DFT results

We ran ωB97M-V/C-PCM//B3LYP-D4 on Si nitride Si-N bond cleavage by HF₂⁻ (Si(NH₂)₃-NHSiF₃ cluster, aqueous phase) (plus 3 explicit H2O, etchant conc. 1 M, proceeding associatively) (remark: this method missed its lab check) and found that its ΔG(separated reactants → reactant complex) at 25 °C is 28.6 kJ mol⁻¹, its free energy of the Si–F bond-forming transition state TS1 relative to the isolated reactants at 25 °C is 61.1 kJ mol⁻¹, its free energy of intermediate 1 (adduct) at 25 °C with respect to the separated reactants is -25.7 kJ mol⁻¹, its free energy at 25 °C of the second activated complex (2 hydrogen transfers) relative to the sum of the individual reactant free energies is 50.2 kJ mol⁻¹, its G_rel of intermediate 2 (adduct, 25 °C, reference: reactants at infinite separation) is 48.4 kJ mol⁻¹ and its Gibbs free energy change from the separated reactants to the product complex at 25 °C is -0.4 kJ mol⁻¹. We ran r2SCAN-D4/SMD//B3LYP-D4 on aqueous-phase scission by HF of the silicon–oxygen bond in SiF₃-OPO(OH)₂ (a cluster representing phosphorus-doped silica glass) (plus 3 explicit H2O, etchant conc. 1 M, proceeding associatively) (remark: this method missed its lab check) and found that its ΔG(separated reactants → reactant complex) at 25 °C is -9.9 kJ mol⁻¹, its Gibbs energy of activation for TS1 measured from the separated reactants (Si-F formation and H transfer, 25 °C) is -7.9 kJ mol⁻¹, its free energy of intermediate 1 (adduct) at 25 °C with respect to the separated reactants is -52.1 kJ mol⁻¹, its ΔG of TS2 vs. separated reactants (Si–O formation, 25 °C) is -38.3 kJ mol⁻¹, its G_rel of intermediate 2 (adduct, 25 °C, reference: reactants at infinite separation) is -59.0 kJ mol⁻¹ and its free energy of the H-transfer transition state TS3 relative to the isolated reactants at 25 °C is -22.6 kJ mol⁻¹. When the aqueous Si(OH)₃-CH₂SiH₃ + F⁻ reaction (Si-C cleavage, SiC or SiCO cluster model) (1 further explicit water, etchant at 1 mol/L, associative path) is calculated with DLPNO-CCSD(T)/CBS//B3LYP-D4 plus ωB97M-V/SMD solvation (remark: this method missed its lab check; with so few waters the separated reactants lie too high, so the etchant seems too reactive), the ΔG(separated reactants → reactant complex) at 25 °C is -11.3 kJ mol⁻¹, the free energy of the Si–F bond-forming transition state TS1 relative to the isolated reactants at 25 °C is 12.6 kJ mol⁻¹, the ΔG(INT) vs. separated reactants (adduct, 25 °C) is -0.8 kJ mol⁻¹, the G(TS2) − ΣG(isolated reactants) for Si–C bond breaking with H transfer at 25 °C is 88.0 kJ mol⁻¹ and the Gibbs free energy change from the separated reactants to the product complex at 25 °C is -86.9 kJ mol⁻¹. We ran PBE0-D3(BJ)/SMD//B3LYP-D4 on Y-O bond breaking by H₃PO₄(aq) in Y₂O₃ modeled as an Y(OH)₂(H₂O)-OY(OH)₂(H₂O) cluster (pathway with the entering group first bound to the metal, at 1 M etchant with 3 more explicit waters) (remark: this method missed its lab check; includes the metal's uptake of water; the metal may hold too few waters; forms with a further bridge, which can be much lower, were left out) and found that its ΔG(separated reactants → reactant complex) at 25 °C is -112.1 kJ mol⁻¹, its free energy of intermediate 1 (bond not yet cleaved, new ligand other than water bound to the metal) at 25 °C with respect to the separated reactants is -130.3 kJ mol⁻¹, its second-intermediate free energy referenced to the free reactants (bond not yet broken, entering group other than water bonded to the metal, 25 °C) is -136.4 kJ mol⁻¹, its G(TS3, Y-O forming) − G(separated reactants) at 25 °C is -124.6 kJ mol⁻¹, its relative Gibbs energy of IM3 (bond unbroken, new non-aqua ligand on the metal center, separated reactants = 0, 25 °C) is -130.0 kJ mol⁻¹ and its Gibbs free energy of the fourth transition state (H transfer) relative to the separated reactants at 25 °C is -127.4 kJ mol⁻¹. When the breaking of the Si-O bond in a cluster model of SiO₂, SiF₃-OSi(OH)F₂, on reaction with HF₂⁻ in the aqueous phase (plus 3 explicit H2O, etchant conc. 1 M, proceeding associatively) is calculated with LC-ωPBE-D3(BJ)/SMD//B3LYP-D4 (remark: this method missed its lab check), the ΔG(separated reactants → reactant complex) at 25 °C is 17.4 kJ mol⁻¹, the ΔG(separated reactants → TS1) for Si-F formation with 2 H transfers at 25 °C is 17.4 kJ mol⁻¹, the free energy of intermediate 1 (adduct) at 25 °C with respect to the separated reactants is -35.7 kJ mol⁻¹, the free energy of the second transition state (Si–F bond formation and hydrogen transfer) with respect to the isolated reactants at 25 °C is -15.5 kJ mol⁻¹, the G_rel of intermediate 2 (adduct, 25 °C, reference: reactants at infinite separation) is -43.3 kJ mol⁻¹ and the ΔG‡ for Si-O cleavage with H transfer via TS3 measured from the separated reactants at 25 °C is -37.7 kJ mol⁻¹. We ran r2SCAN-D4/SMD//B3LYP-D4 on the hydrolysis of the Si–C bond of SiF₃-CH₃ (a low-k organosilicate cluster model) in aqueous solution (extra explicit H2O: 2, medium: pure water, mechanism: associative) (remark: this method missed its lab check) and found that its ΔG(separated reactants → reactant complex) at 25 °C is 23.6 kJ mol⁻¹, its free energy of the Si–O bond-forming transition state TS1 relative to the isolated reactants at 25 °C is 29.0 kJ mol⁻¹, its free energy of intermediate 1 (adduct) at 25 °C with respect to the separated reactants is 23.0 kJ mol⁻¹, its Gibbs energy ΔG of transition state 2 (transfer of hydrogen) relative to the infinitely separated reactants at 25 °C is 42.7 kJ mol⁻¹, its G_rel of intermediate 2 (adduct, 25 °C, reference: reactants at infinite separation) is 35.6 kJ mol⁻¹ and its Gibbs energy of the third transition state relative to the separated reactants (Si-C breaks and 2 H transfers, 25 °C) is 134.9 kJ/mol. When the aqueous cleavage of the Si-O bond of Si(OH)3-OH by two HF (reactants plus 3 explicit H2O, preformed etchant complex conc. 1 M, associative mechanism) is calculated with ωB97M-V/C-PCM//B3LYP-D4 (remark: this method missed its lab check), the ΔG(separated reactants → reactant complex) at 25 °C is 31.1 kJ mol⁻¹, the Gibbs energy of activation for TS1 measured from the separated reactants (Si-F formation and H transfer, 25 °C) is 62.6 kJ mol⁻¹, the free energy of intermediate 1 (adduct) at 25 °C with respect to the separated reactants is 36.3 kJ mol⁻¹, the free energy at 25 °C of the second activated complex (3 hydrogen transfers) relative to the sum of the individual reactant free energies is 43.0 kJ mol⁻¹, the G_rel of intermediate 2 (adduct, 25 °C, reference: reactants at infinite separation) is 21.2 kJ mol⁻¹ and the G_rel of the 3rd TS (Si-O bond-breaking step, T = 25 °C, zero at isolated reactants) is 26.6 kJ mol⁻¹. When the aqueous cleavage of the Si-N bond of Si(NHSiH3)2(OH)-NHSiH3 (a cluster model of silicon nitride) by H2SO4 (3 further explicit waters, etchant at 1 mol/L, its parts already together, associative path) is calculated with ωB97M-V/C-PCM//B3LYP-D4 (remark: this method missed its lab check), the ΔG(separated reactants → reactant complex) at 25 °C is -7.6 kJ mol⁻¹, the free energy of the Si–O bond-forming transition state TS1 relative to the isolated reactants at 25 °C is 7.1 kJ mol⁻¹, the free energy of intermediate 1 (adduct) at 25 °C with respect to the separated reactants is 12.2 kJ mol⁻¹, the G_rel of intermediate 2 (adduct, 25 °C, reference: reactants at infinite separation) is 11.3 kJ mol⁻¹, the Gibbs energy ΔG of transition state 2 (transfer of hydrogen) relative to the infinitely separated reactants at 25 °C is 9.7 kJ mol⁻¹ and the Gibbs free energy of the third intermediate (adduct) relative to the separated reactants at 25 °C is -20.6 kJ mol⁻¹.